crystal  space group  theory  result
Bi2 La2 O7  Fd-3m  HSE06  computed Eg^SOC 0.00 eV
C8H4ClNO2  Pna2_1  r2SCAN+rVV10  c-axis hole mass mh,c 6.7 m0; hole effective mass along b 30 m0
Cu1 S7 Sn1 Y3  P6_3  r2SCAN  VB1–VB2 splitting 0.00 eV
C10H18CoN2O8  P2_1/c  r2SCAN+rVV10  elastic modulus c11 35.0 GPa; elastic modulus c12 11.8 GPa; elastic modulus c13 17.9 GPa; elastic modulus c22 31.5 GPa; elastic modulus c23 14.0 GPa; elastic modulus c33 44.3 GPa
F6 In1 Mn1 V1  C2  r2SCAN+U  volume 16.9 Å3/atom
Br3 Ca1 K1  Cmcm  r2SCAN+rVV10  VB1–VB2 splitting 0.00 eV
Hf2 Sn1 Zr1  P4/mmm  r2SCAN  wavelength of the dip in R(λ) 570 nm; R_min at the reflectivity dip 45 %
B6 Fe21 Ti2  Fm-3m  r2SCAN  spontaneous magnetization 1.83 T; DOS spin polarization at EF -40 %
CsLiSr2I6  R3  r2SCAN+rVV10  number of 5p electrons per cesium atom in filled states 6.0; mean energy of the filled cesium 5p states measured from the valence band edge -7.09 eV; number of 5p electrons per iodine atom in filled states 5.7; mean energy of the filled iodine 5p states measured from the valence band edge -0.95 eV
Au1 Ir1 Ti1  C2/m  r2SCAN  imaginary part of the dielectric constant due to interband transitions at 0.5 eV 42; imaginary part of the dielectric constant due to interband transitions at 0.75 eV 28; imaginary part of the dielectric constant due to interband transitions at 1 eV 26; imaginary part of the dielectric constant due to interband transitions at 1.25 eV 27; imaginary part of the dielectric constant due to interband transitions at 1.5 eV 29; imaginary part of the dielectric constant due to interband transitions at 2 eV 28
Al4 Au3 Ba2 In1  P-4m2  r2SCAN  small-sphere absorption in water over the 400–700 nm range 21 μm²/μm³; small-sphere absorption in water over the 700–1350 nm range 5.7 μm²/μm³
Al1 Ca1 Ga2 Pt4  R-3m  r2SCAN  R(450 nm) 54 %; R(550 nm) 64 %; R(633 nm) 65 %; R(650 nm) 65 %
C10H8ClN3O2Zn  P-1  r2SCAN+rVV10  computed direct band gap 3.05 eV
Ti2MoFe5B2  P4/mbm  r2SCAN  number of 3d electrons per titanium atom in filled states 2.8; centroid of the occupied Ti 3d PDOS (EF = 0) -2.44 eV; number of 4d electrons per molybdenum atom in filled states 5.2; centroid of the occupied Mo 4d PDOS (EF = 0) -3.68 eV; number of 3d electrons per iron atom in filled states 6.9; centroid of the occupied Fe 3d PDOS (EF = 0) -2.28 eV
Al2 Ga1 La2  C2/m  r2SCAN  R(450 nm) 53 %; R(550 nm) 51 %; R(633 nm) 51 %; R(650 nm) 51 %
C9H11N3O4  P21  r2SCAN+rVV10  number of 2p electrons per nitrogen atom in filled states 3.8; mean energy of the filled nitrogen 2p states measured from the valence band edge -6.07 eV